Computed values

Task: estimate the Boltzmann equation in the hybrid HSE06 result for Ru1 Sn1 [P2₁3, No. 198] (temperature: 300).
Answer: HSE06-BTE ⟨κl⟩ at 300 K 7.41 W/(m·K), LTC in the most thermally resistive direction at 300 K from the phonon Boltzmann equation at the HSE06 level 7.41 W/(m·K), ratio of κL along the most conductive direction to that along the least conductive at 300 K (Boltzmann transport, HSE06) 1.00, phonon ⟨Γ/ω⟩ at 300 K (HSE06, BTE) 0.70 % and coherence fraction κC/κL at 300 K (HSE06, BTE) 2.00 %

Q: What does Boltzmann equation in the hybrid HSE06+D3 give for aluminum monosulfide (AlS) [R3m, No. 160] (temperature: 300) (remark: relaxed again to a volume 8% smaller than its try's)?
A: The HSE06-BTE ⟨κl⟩ at 300 K is 39.07 W/(m·K), the LTC in the most thermally resistive direction at 300 K from the phonon Boltzmann equation at the HSE06 level is 4.29 W/(m·K), the ratio of κL along the most conductive direction to that along the least conductive at 300 K (Boltzmann transport, HSE06) is 13.15, the phonon ⟨Γ/ω⟩ at 300 K (HSE06, BTE) is 0.55 % and the coherence fraction κC/κL at 300 K (HSE06, BTE) is 0.11 %.

Q: What does Boltzmann equation in the hybrid HSE06 give for SrMg2Bi2 [P-3m1] (temperature: 300)?
A: The HSE06-BTE ⟨κl⟩ at 300 K is 4.67 W/(m·K), the LTC in the most thermally resistive direction at 300 K from the phonon Boltzmann equation at the HSE06 level is 4.53 W/(m·K), the ratio of κL along the most conductive direction to that along the least conductive at 300 K (Boltzmann transport, HSE06) is 1.05, the phonon ⟨Γ/ω⟩ at 300 K (HSE06, BTE) is 1.02 % and the coherence fraction κC/κL at 300 K (HSE06, BTE) is 1.02 %.

Q: What does Boltzmann equation in the hybrid HSE06 give for Cd5Se4S [Imm2] (temperature: 300)?
A: The HSE06-BTE ⟨κl⟩ at 300 K is 8.15 W/(m·K), the LTC in the most thermally resistive direction at 300 K from the phonon Boltzmann equation at the HSE06 level is 7.09 W/(m·K), the ratio of κL along the most conductive direction to that along the least conductive at 300 K (Boltzmann transport, HSE06) is 1.27, the phonon ⟨Γ/ω⟩ at 300 K (HSE06, BTE) is 2.65 % and the coherence fraction κC/κL at 300 K (HSE06, BTE) is 2.25 %.

Q: What does Boltzmann equation in the hybrid HSE06 give for Ga1 O3 Sc1 [C2/m, No. 12] (temperature: 300)?
A: The HSE06-BTE ⟨κl⟩ at 300 K is 22.38 W/(m·K), the LTC in the most thermally resistive direction at 300 K from the phonon Boltzmann equation at the HSE06 level is 15.20 W/(m·K), the ratio of κL along the most conductive direction to that along the least conductive at 300 K (Boltzmann transport, HSE06) is 2.15, the phonon ⟨Γ/ω⟩ at 300 K (HSE06, BTE) is 1.00 % and the coherence fraction κC/κL at 300 K (HSE06, BTE) is 1.37 %.

Q: What does Boltzmann equation in the hybrid HSE06+D3 give for HgO2 [Pbca] (temperature: 300)?
A: The HSE06-BTE ⟨κl⟩ at 300 K is 8.37 W/(m·K), the LTC in the most thermally resistive direction at 300 K from the phonon Boltzmann equation at the HSE06 level is 2.10 W/(m·K), the ratio of κL along the most conductive direction to that along the least conductive at 300 K (Boltzmann transport, HSE06) is 9.83, the phonon ⟨Γ/ω⟩ at 300 K (HSE06, BTE) is 4.68 % and the coherence fraction κC/κL at 300 K (HSE06, BTE) is 2.83 %.

Task: estimate the Boltzmann equation in the hybrid HSE06 result for chalcopyrite silver gallium selenide [I4̄2d, No. 122] (temperature: 300).
Answer: HSE06-BTE ⟨κl⟩ at 300 K 1.22 W/(m·K), LTC in the most thermally resistive direction at 300 K from the phonon Boltzmann equation at the HSE06 level 1.16 W/(m·K), ratio of κL along the most conductive direction to that along the least conductive at 300 K (Boltzmann transport, HSE06) 1.08, phonon ⟨Γ/ω⟩ at 300 K (HSE06, BTE) 3.97 % and coherence fraction κC/κL at 300 K (HSE06, BTE) 9.16 %
Experimentally, it has a thermal conductivity of 0.011 W/(cm K) (chalcopyrite, single crystal).

Q: What does Boltzmann equation in the hybrid HSE06 give for chalcopyrite GaAlAs₂ (temperature: 300, grain: 20)?
A: The HSE06-BTE ⟨κl⟩ at 300 K is 40.30 W/(m·K), the LTC in the most thermally resistive direction at 300 K from the phonon Boltzmann equation at the HSE06 level is 39.15 W/(m·K), the ratio of κL along the most conductive direction to that along the least conductive at 300 K (Boltzmann transport, HSE06) is 1.04, the phonon ⟨Γ/ω⟩ at 300 K (HSE06, BTE) is 0.36 %, the coherence fraction κC/κL at 300 K (HSE06, BTE) is 0.54 % and the directionally averaged HSE06 κL at 300 K with 20 nm grains is 4.99 W/(m·K).
When Al0.5Ga0.5As (alloy, F-43m) is measured, the thermal conductivity is 11 W/(m K) (alloy).

Q: What does Boltzmann equation in the hybrid HSE06 give for Hf2 Mo1 O6 [P1̄, No. 2] (temperature: 300) (remark: without scattering by spins)?
A: The HSE06-BTE ⟨κl⟩ at 300 K is 18.77 W/(m·K), the LTC in the most thermally resistive direction at 300 K from the phonon Boltzmann equation at the HSE06 level is 14.17 W/(m·K) and the ratio of κL along the most conductive direction to that along the least conductive at 300 K (Boltzmann transport, HSE06) is 1.73.

Q: What does Boltzmann equation in the hybrid HSE06 give for Ag1 Cu1 Ga2 Se2 Te2 [C2, No. 5] (temperature: 300)?
A: The HSE06-BTE ⟨κl⟩ at 300 K is 2.06 W/(m·K), the LTC in the most thermally resistive direction at 300 K from the phonon Boltzmann equation at the HSE06 level is 1.87 W/(m·K), the ratio of κL along the most conductive direction to that along the least conductive at 300 K (Boltzmann transport, HSE06) is 1.24, the phonon ⟨Γ/ω⟩ at 300 K (HSE06, BTE) is 3.32 % and the coherence fraction κC/κL at 300 K (HSE06, BTE) is 4.93 %.

Task: estimate the Boltzmann equation in the hybrid HSE06 result for BaZr2O5 [C2/m] (temperature: 300).
Answer: HSE06-BTE ⟨κl⟩ at 300 K 1.63 W/(m·K), LTC in the most thermally resistive direction at 300 K from the phonon Boltzmann equation at the HSE06 level 1.17 W/(m·K), ratio of κL along the most conductive direction to that along the least conductive at 300 K (Boltzmann transport, HSE06) 1.88, phonon ⟨Γ/ω⟩ at 300 K (HSE06, BTE) 5.90 % and coherence fraction κC/κL at 300 K (HSE06, BTE) 40.20 %

Q: What does Boltzmann equation in the hybrid HSE06 give for Ba1 O6 W2 [C2/m, No. 12] (temperature: 300)?
A: The HSE06-BTE ⟨κl⟩ at 300 K is 5.32 W/(m·K), the LTC in the most thermally resistive direction at 300 K from the phonon Boltzmann equation at the HSE06 level is 2.89 W/(m·K), the ratio of κL along the most conductive direction to that along the least conductive at 300 K (Boltzmann transport, HSE06) is 2.36, the phonon ⟨Γ/ω⟩ at 300 K (HSE06, BTE) is 1.65 % and the coherence fraction κC/κL at 300 K (HSE06, BTE) is 3.08 %.

Task: estimate the Boltzmann equation in the hybrid HSE06 result for O5 Y2 Zr1 [Pnma, No. 62] (temperature: 300).
Answer: HSE06-BTE ⟨κl⟩ at 300 K 1.60 W/(m·K), smallest principal value of the lattice thermal conductivity tensor at 300 K (HSE06) 1.49 W/(m·K), lattice thermal conductivity anisotropy κ_max/κ_min at 300 K (HSE06) 1.18, average frequency-normalised phonon broadening at 300 K at the HSE06 level 7.4 % and coherence fraction κC/κL at 300 K (HSE06, BTE) 44.13 %

Task: estimate the Boltzmann equation in the hybrid HSE06 result for huntite CaMg₃(CO₃)₄ (temperature: 300).
Answer: HSE06-BTE ⟨κl⟩ at 300 K 3.70 W/(m·K), LTC in the most thermally resistive direction at 300 K from the phonon Boltzmann equation at the HSE06 level 3.40 W/(m·K), ratio of κL along the most conductive direction to that along the least conductive at 300 K (Boltzmann transport, HSE06) 1.26, phonon ⟨Γ/ω⟩ at 300 K (HSE06, BTE) 2.47 % and coherence fraction κC/κL at 300 K (HSE06, BTE) 17.32 %

Task: estimate the Boltzmann equation in the hybrid HSE06 result for Al1 C1 N1 Si1 [Pmn2₁, No. 31] (temperature: 300, grain: 20).
Answer: HSE06-BTE ⟨κl⟩ at 300 K 264.04 W/(m·K), LTC in the most thermally resistive direction at 300 K from the phonon Boltzmann equation at the HSE06 level 241.73 W/(m·K), ratio of κL along the most conductive direction to that along the least conductive at 300 K (Boltzmann transport, HSE06) 1.26, phonon ⟨Γ/ω⟩ at 300 K (HSE06, BTE) 0.18 %, coherence fraction κC/κL at 300 K (HSE06, BTE) 0.04 % and directionally averaged HSE06 κL at 300 K with 20 nm grains 28.0 W/(m·K)

Task: estimate the Boltzmann equation in the hybrid HSE06 result for Ca1 Hg1 O2 [R3̄m, No. 166] (temperature: 300).
Answer: HSE06-BTE ⟨κl⟩ at 300 K 13.92 W/(m·K), LTC in the most thermally resistive direction at 300 K from the phonon Boltzmann equation at the HSE06 level 11.66 W/(m·K), ratio of κL along the most conductive direction to that along the least conductive at 300 K (Boltzmann transport, HSE06) 1.58, phonon ⟨Γ/ω⟩ at 300 K (HSE06, BTE) 2.10 % and coherence fraction κC/κL at 300 K (HSE06, BTE) 1.23 %